DFT results

melt-quenched amorphous Si27.9B10.9O39.2N22 was studied in r2SCAN with HSE06's shift (remark: a learned potential made the glass), where its computed optical band gap (Tauc) equals 5.33 eV and its RI at 633 nm equals 1.655.
melt-quenched amorphous Zn32.7Si11.5O55.8 was studied in r2SCAN+rVV10 (remark: a learned potential made the glass), where its density (d) equals 4.498 g/cc, its tensile modulus equals 83.8 GPa, its average cation coordination number equals 4.10, its mean bond length equals 1.890 Å and its formation energy E_f equals -2.05 eV/atom.
melt-quenched amorphous Al22.6Si14.5O62.9 was studied in r2SCAN+rVV10 (remark: a learned potential made the glass), where its density (d) equals 2.747 g/cc, its tensile modulus equals 109 GPa, its average cation coordination number equals 4.27, its mean bond length equals 1.737 Å and its formation energy E_f equals -3.07 eV/atom.
Within r2SCAN with HSE06's shift, melt-quenched amorphous Hf27.1Si3.7Al3O66.2 (remark: a learned potential made the glass) is found to have a computed optical band gap (Tauc) of 5.61 eV and a RI at 633 nm of 2.013.
Within r2SCAN with HSE06's shift, amorphous Hf40Zr33Ta27 oxide (remark: a learned potential made the glass) is found to have a computed optical band gap (Tauc) of 4.88 eV and a RI at 633 nm of 2.156.
melt-quenched amorphous AsTe was studied in r2SCAN+rVV10 (remark: a learned potential made the glass), where its density (d) equals 5.349 g/cc, its tensile modulus equals 20.0 GPa, its mean coordination number equals 2.55, its mean bond length equals 2.633 Å and its formation energy E_f equals 0.122 eV/atom.
melt-quenched amorphous indium-antimony-tellurium (17 at.% In, 36 at.% Sb and 47 at.% Te) was studied in r2SCAN+rVV10 (remark: a learned potential made the glass), where its density (d) equals 5.975 g/cc, its tensile modulus equals 26.5 GPa, its mean coordination number equals 3.04, its mean bond length equals 2.900 Å and its formation energy E_f equals -0.0903 eV/atom.
Within r2SCAN+rVV10, melt-quenched amorphous Si29.8Sr2.8Al2.1O65.4 (remark: a learned potential made the glass) is found to have a density (d) of 2.549 g/cc, a tensile modulus of 67.7 GPa, an average cation coordination number of 4.18, a mean bond length of 1.757 Å and a formation energy E_f of -3.01 eV/atom.